When the reaction WCl5 → WCl4* + Cl* (dissociative adsorption) on clean W(110) (surface cell area 1.13 nm²) is calculated with transition-state theory on rev-vdW-DF2//r2SCAN+rVV10 (remark: r2SCAN+rVV10 missed its lab check on barriers; a barrierless path may exist; a lower path may exist), the log k (base 10, s⁻¹) referenced to the adsorbed state, T = 100 °C is 7.6, the log k (base 10, s⁻¹) referenced to the adsorbed state, T = 200 °C is 8.6, the log k (base 10, s⁻¹) referenced to the adsorbed state, T = 300 °C is 9.3 and the log k (base 10, s⁻¹) referenced to the adsorbed state, T = 400 °C is 9.8.
When the reaction Si-H* + Ti(C5Me5)(OMe)3 → Si-Ti(C5Me5)(OMe)2* + MeOH (ligand exchange on a hydrogen-ended surface) on H/Si(100)-(2×1) with one H at each end of every dimer (1.18 nm² surface cell) is calculated with transition-state theory on HSE06-D3(BJ)//r2SCAN+rVV10 (remark: not checked against measurements; the products lie above the transition state; the saddle may be that of another motion), the decadic logarithm of the unimolecular rate constant (s⁻¹) for reaction of the adsorbed complex at 100 °C is -2.6, the decadic logarithm of the unimolecular rate constant (s⁻¹) for reaction of the adsorbed complex at 200 °C is 0.6, the decadic logarithm of the unimolecular rate constant (s⁻¹) for reaction of the adsorbed complex at 300 °C is 2.7 and the decadic logarithm of the unimolecular rate constant (s⁻¹) for reaction of the adsorbed complex at 400 °C is 4.2.
When the reaction AlMe3 → AlMe2* + Me* (dissociative adsorption) on anatase TiO₂(101), bare (1.16 nm² surface cell) is calculated with transition-state theory on rev-vdW-DF2//r2SCAN+rVV10 (remark: r2SCAN+rVV10 missed its lab check on barriers), the decadic logarithm of the unimolecular rate constant (s⁻¹) for reaction of the adsorbed complex at 100 °C is 8.9, the decadic logarithm of the unimolecular rate constant (s⁻¹) for reaction of the adsorbed complex at 200 °C is 9.9, the decadic logarithm of the unimolecular rate constant (s⁻¹) for reaction of the adsorbed complex at 300 °C is 10.5 and the decadic logarithm of the unimolecular rate constant (s⁻¹) for reaction of the adsorbed complex at 400 °C is 10.9.
We ran transition-state theory on RPBE//r2SCAN+rVV10 on the reaction O-SiH3* + H2O2 → O-SiH2(OH)* + H2O (oxidant's insertion; following O-H* + SiH3(NiPr2) → O-SiH3* + HNiPr2; the grafted Si is bonded to one O of the surface) on SiO₂(101) surface (α-cristobalite) bearing 4.9 OH/nm² as single silanols (surface cell area 1.63 nm²) (remark: not checked against measurements) and found that its log k (base 10, s⁻¹) referenced to the adsorbed state, T = 300 °C is 5.8 and its log k (base 10, s⁻¹) referenced to the adsorbed state, T = 400 °C is 6.6.
When the reaction GeH3* → GeH* + H2(g) (elimination from an adsorbed fragment; the group's H leaves with one of its own H atoms) at two bonded surface atoms (Ge-GeH3 and Ge-H) on otherwise H-covered Ge(110) (1.36 nm² cell) is calculated with transition-state theory on r2SCAN+rVV10 (remark: not checked against measurements; a higher saddle may lie on the way; a lower path may exist; the surface rearranged as it relaxed), the log10(k/s⁻¹) at 300 °C is -1.1, the log10(k/s⁻¹) at 400 °C is 1.0 and the log10(k/s⁻¹) at 500 °C is 2.6.
We ran transition-state theory on HSE06-D3(BJ)//r2SCAN+rVV10 on the reaction SbH* → Sb* + H* (decomposition of an adsorbed fragment; the group's H moves to a surface Ge atom that is bonded to its site) bridging neighbouring atoms of two dimers in one row (Ge and Ge) on otherwise clean Si(001)-2×1, with its top layer of Ge (2.36 nm² cell) (remark: r2SCAN+rVV10 missed its lab check on barriers; a state with two lone dangling bonds may have a lower, spin-polarized form) and found that its log10 of the barrier-crossing rate constant (k in s⁻¹) at 400 °C is 7.3, its log10 of the barrier-crossing rate constant (k in s⁻¹) at 600 °C is 8.5, its log10 of the barrier-crossing rate constant (k in s⁻¹) at 800 °C is 9.3 and its log10 of the barrier-crossing rate constant (k in s⁻¹) at 1000 °C is 9.9.
We ran transition-state theory on HSE06-D3(BJ)//r2SCAN+rVV10 with a ωB97M-V cluster correction on the reaction O-H* + WF6 → O-WF5* + HF (first ligand exchange) on β-Si3N4(0001) with 6.0 OH and 6.0 NH per nm² (1.50 nm² cell) (remark: r2SCAN+rVV10 missed its lab check on barriers; a lower path may exist; other bonds change too) and found that its decadic logarithm of the unimolecular rate constant (s⁻¹) for reaction of the adsorbed complex at 100 °C is -2.6, its decadic logarithm of the unimolecular rate constant (s⁻¹) for reaction of the adsorbed complex at 200 °C is 0.7, its decadic logarithm of the unimolecular rate constant (s⁻¹) for reaction of the adsorbed complex at 300 °C is 2.9 and its decadic logarithm of the unimolecular rate constant (s⁻¹) for reaction of the adsorbed complex at 400 °C is 4.4.
We ran transition-state theory on r2SCAN+rVV10 on the reaction Ga(CH3)2* + H* → GaCH3* + CH4(g) (elimination from an adsorbed fragment; the group's CH3 leaves with the other site's H) at two bonded surface atoms (Al-H and N-Ga(CH3)2) on otherwise bare AlN(101̄0) (surface cell area 1.23 nm²) (remark: not checked against measurements; the forward barrier counts from a state in which a bond has already changed; the surface rearranged as it relaxed) and found that its log10 of the rate constant in s⁻¹ from an intermediate at 1100 °C is 7.9, its log10 of the rate constant in s⁻¹ from an intermediate at 1350 °C is 8.8 and its log10 of the rate constant in s⁻¹ from an intermediate at 1600 °C is 9.5.
When the reaction CH3* + H* → CH4(g) (recombinative desorption) at two bonded surface atoms (Ga-CH3 and N-H) on otherwise clean GaN(101̄0) with one Mg placed in the nearest top site of like kind that is not bonded to the site (surface cell area 1.32 nm²) is calculated with transition-state theory on HSE06-D3(BJ)//r2SCAN+rVV10 (remark: r2SCAN+rVV10 missed its lab check on barriers), the log10(k/s⁻¹) at 700 °C is 1.8, the log10(k/s⁻¹) at 900 °C is 3.7 and the log10(k/s⁻¹) at 1100 °C is 5.1.
We ran transition-state theory on RPBE//r2SCAN+rVV10 on the etch step *Co + *F → CoF(g) (the Co is an adatom, and takes F from the terrace) on (0001) surface of cobalt carrying 1.2 F per nm² on the terrace (surface unit cell of 0.84 nm²) (remark: not checked against measurements; the products lie above the transition state; this method's largest rise lies between other states) and found that its log10 of the rate constant (s⁻¹) from an intermediate at 25 °C is 9.6, its log10 of the rate constant (s⁻¹) from an intermediate at 250 °C is 11.0 and its log10 of the rate constant (s⁻¹) from an intermediate at 600 °C is 11.8.
When the reaction O-GaEt2* + H2O2 → O-GaEt(OEt)* + H2O (oxidant's insertion; following O-H* + GaEt3 → O-GaEt2* + C2H6; the grafted Ga is bonded to one O and one OH of the surface) on hydroxylated β-Ga₂O₃ substrate, (010) face, OH site density 5.8 nm^-2 (terminal) and 5.8 nm^-2 (bridging) (surface cell area 1.37 nm²) is calculated with transition-state theory on ωB97M-V//r2SCAN+rVV10 (remark: not checked against measurements; a higher saddle may lie on the way; a lower path may exist; a structure isn't fully relaxed; the barrier may be largely the molecule's release from another site), the log k (base 10, s⁻¹) referenced to the adsorbed state, T = 400 °C is -1.7.
We ran transition-state theory on HSE06-D3(BJ)//r2SCAN+rVV10 on the reaction AsH2C(CH3)3(g) → AsHC(CH3)3* + H* (dissociative adsorption; AsHC(CH3)3 goes to the Ga atom and H to the As atom) at two top atoms that face each other across a trough (bare Ga and bare As) on clean GaAs(110) (1.35 nm² cell) (remark: r2SCAN+rVV10 missed its lab check on barriers) and found that its log k (base 10, s⁻¹) referenced to the adsorbed state, T = 400 °C is 8.6, its log k (base 10, s⁻¹) referenced to the adsorbed state, T = 550 °C is 9.3 and its log k (base 10, s⁻¹) referenced to the adsorbed state, T = 700 °C is 9.8.
We ran transition-state theory on RPBE//r2SCAN+rVV10 on the etch step *Al + *OH + HF(g) + H2O(g) → *Al-F + H2O(g) + H2O(g) (HF turning OH into H2O, with H2O as the proton's relay) on hydroxylated α-Al2O3(0001), with 15.3 bridging OH per nm² (1.37 nm² cell) (remark: not checked against measurements; a lower path may exist; a surface atom is also pulled from its site) and found that its common logarithm of the elementary-step rate constant in s⁻¹ at 25 °C, referenced to the adsorbed state is -19.2, its common logarithm of the elementary-step rate constant in s⁻¹ at 250 °C, referenced to the adsorbed state is -5.8 and its common logarithm of the elementary-step rate constant in s⁻¹ at 600 °C, referenced to the adsorbed state is 1.3.
We ran transition-state theory on HSE06-D3(BJ)//r2SCAN+rVV10 on the reaction O-H* + InMe2Cl → O-InMeCl* + CH4 (first ligand exchange) on bixbyite In₂O₃(111) with a bridging hydroxyl coverage of 3.4 OH/nm² (surface cell area 1.78 nm²) (remark: r2SCAN+rVV10 missed its lab check on barriers; a higher saddle may lie on the way) and found that its log k (base 10, s⁻¹) referenced to the adsorbed state, T = 100 °C is -3.8, its log k (base 10, s⁻¹) referenced to the adsorbed state, T = 200 °C is 0.0, its log k (base 10, s⁻¹) referenced to the adsorbed state, T = 300 °C is 2.5 and its log k (base 10, s⁻¹) referenced to the adsorbed state, T = 400 °C is 4.3.
We ran transition-state theory on ωB97M-V//r2SCAN+rVV10 on the ligand transfer F* + AlCl(CH3)2 → Cl* + AlF(CH3)2, which hands Cl to a top In atom (originally bonded to 6 F; already with 1 Cl in place of as many F) on InF₃ (011̄2) (surface unit cell of 1.17 nm²) (remark: r2SCAN+rVV10 missed its lab check on barriers; a barrierless path may exist; a higher saddle may lie on the way; a lower path may exist; other bonds change too; the barrier may be largely the molecule's release from another site; the products lie above the transition state) and found that its common logarithm of the elementary-step rate constant in s⁻¹ at 150 °C, referenced to the adsorbed state is -1.5, its common logarithm of the elementary-step rate constant in s⁻¹ at 250 °C, referenced to the adsorbed state is 1.1 and its common logarithm of the elementary-step rate constant in s⁻¹ at 350 °C, referenced to the adsorbed state is 2.9.
We ran transition-state theory on RPBE//r2SCAN+rVV10 on the reaction SiH2Cl* + H* → SiH2* + HCl(g) (elimination from an adsorbed fragment; the group's Cl leaves with the other site's H, and its Si atom bonds to that site) at the two atoms of one dimer (Si-SiH2Cl and Si-H) on otherwise H-passivated 3C-SiC(001)-2×1 (surface cell area 1.52 nm²) (remark: not checked against measurements; a higher saddle may lie on the way; other bonds change too) and found that its log10(k/s⁻¹) at 1100 °C is 4.7, its log10(k/s⁻¹) at 1350 °C is 6.2 and its log10(k/s⁻¹) at 1600 °C is 7.2.
When the ligand transfer F* + SiBr(CH3)3 → Br* + SiF(CH3)3, which hands Br to a top Li atom (originally bonded to 5 F) on LiF (100) (surface unit cell of 1.18 nm²) is calculated with transition-state theory on HSE06-D3(BJ)//r2SCAN+rVV10 (remark: r2SCAN+rVV10 missed its lab check on barriers; the products lie above the transition state), the common logarithm of the elementary-step rate constant in s⁻¹ at 150 °C, referenced to the adsorbed state is -3.0, the common logarithm of the elementary-step rate constant in s⁻¹ at 250 °C, referenced to the adsorbed state is 0.0 and the common logarithm of the elementary-step rate constant in s⁻¹ at 350 °C, referenced to the adsorbed state is 2.0.
When the reaction Cl* + H* → HCl(g) (recombinative desorption) at two bonded surface atoms (Ga-Cl and P-H) on otherwise clean GaP(110) (1.25 nm² cell) is calculated with transition-state theory on HSE06-D3(BJ)//r2SCAN+rVV10 (remark: r2SCAN+rVV10 missed its lab check on barriers; the products lie above the transition state), the log10 of the barrier-crossing rate constant (k in s⁻¹) at 400 °C is 2.0, the log10 of the barrier-crossing rate constant (k in s⁻¹) at 550 °C is 4.0 and the log10 of the barrier-crossing rate constant (k in s⁻¹) at 700 °C is 5.4.
When the ligand transfer F* + AlH(CH3)2 → H* + AlF(CH3)2, which hands H to a top Zr atom (originally bonded to 5 F and 3 O) on ZrO₂(1̄11) (monoclinic, fluorinated surface, 18.0 F/nm²) (surface unit cell of 1.33 nm²) is calculated with transition-state theory on r2SCAN+rVV10 (remark: this method missed its lab check on barriers; a higher saddle may lie on the way; a lower path may exist; the products lie above the transition state; the saddle may be that of another motion; the starting site has a lower form; the surface is metastable, as it has a lower form), the common logarithm of the elementary-step rate constant in s⁻¹ at 150 °C, referenced to the adsorbed state is 2.6, the common logarithm of the elementary-step rate constant in s⁻¹ at 250 °C, referenced to the adsorbed state is 4.5 and the common logarithm of the elementary-step rate constant in s⁻¹ at 350 °C, referenced to the adsorbed state is 5.7.
We ran transition-state theory on RPBE//r2SCAN+rVV10 on the reaction Ga(C2H5)2* → GaC2H5* + H* + C2H4(g) (β-hydride elimination; the group's β H atom goes to a surface In atom that is bonded to its site) at two bonded surface atoms (In-H and As-Ga(C2H5)2) on otherwise bare InAs(110) (surface cell area 1.57 nm²) (remark: not checked against measurements) and found that its log10(k/s⁻¹) at 400 °C is 1.3, its log10(k/s⁻¹) at 550 °C is 3.4 and its log10(k/s⁻¹) at 700 °C is 4.8.
When the ligand transfer F* + SiI(CH3)3 → I* + SiF(CH3)3, which hands I to a top Zn atom (originally bonded to 4 F and 1 O) on fluorinated (101̄0)-oriented wurtzite ZnO, fluorine areal density 11.9×10¹⁴ cm⁻² (surface unit cell of 1.34 nm²) is calculated with transition-state theory on r2SCAN+rVV10 (remark: this method missed its lab check on barriers; a higher saddle may lie on the way; the surface is metastable, as it has a lower form), the common logarithm of the elementary-step rate constant in s⁻¹ at 150 °C, referenced to the adsorbed state is 7.8, the common logarithm of the elementary-step rate constant in s⁻¹ at 250 °C, referenced to the adsorbed state is 8.8 and the common logarithm of the elementary-step rate constant in s⁻¹ at 350 °C, referenced to the adsorbed state is 9.4.
We ran transition-state theory on r2SCAN+rVV10 on the ligand transfer F* + AlCl(CH3)2 → CH3* + AlFCl(CH3), which hands CH3 to a top Al atom (originally bonded to 5 F) on (112̄0) surface of α-AlF₃ (surface unit cell of 1.39 nm²) (remark: this method missed its lab check on barriers; a higher saddle may lie on the way; a lower path may exist; the products lie above the transition state) and found that its common logarithm of the elementary-step rate constant in s⁻¹ at 150 °C, referenced to the adsorbed state is 7.8, its common logarithm of the elementary-step rate constant in s⁻¹ at 250 °C, referenced to the adsorbed state is 8.8 and its common logarithm of the elementary-step rate constant in s⁻¹ at 350 °C, referenced to the adsorbed state is 9.5.
We ran transition-state theory on HSE06-D3(BJ)//r2SCAN+rVV10 on the reaction Cl* + H* → HCl(g) (recombinative desorption) at the two atoms of one dimer (Ge-Cl and Sn-H) on Ge(001)-(2×1):Cl surface, apart from the reacting sites (surface cell area 2.56 nm²) (remark: r2SCAN+rVV10 missed its lab check on barriers; the products lie above the transition state) and found that its log10(k/s⁻¹) at 300 °C is 0.6, its log10(k/s⁻¹) at 400 °C is 2.4 and its log10(k/s⁻¹) at 500 °C is 3.8.
We ran transition-state theory on rev-vdW-DF2//r2SCAN+rVV10 on the reaction O-H* + Si2Cl6 → O-Si(SiCl3)Cl2* + HCl (first ligand exchange; SiCl3 = trichlorosilyl) on amorphous InGaZnO₄ with 6.9 OH/nm² (surface cell area 1.16 nm²) (remark: r2SCAN+rVV10 missed its lab check on barriers; a barrierless path may exist; a higher saddle may lie on the way; a lower path may exist; a more strongly bound state lies off this path; one patch of a glass that a learned potential made) and found that its log k (base 10, s⁻¹) referenced to the adsorbed state, T = 100 °C is 4.1, its log k (base 10, s⁻¹) referenced to the adsorbed state, T = 200 °C is 6.0, its log k (base 10, s⁻¹) referenced to the adsorbed state, T = 300 °C is 7.2 and its log k (base 10, s⁻¹) referenced to the adsorbed state, T = 400 °C is 8.1.